Within VASP (PBE, k-mesh), the neutral charge state of OV in 3C-SiC under an applied strain of (+2, +2, +2)% is found to have a zero-phonon transition energy of 0.9243 eV, a Huang–Rhys parameter S of 0.964 and a Stark dipole (z component) of -1.34 D.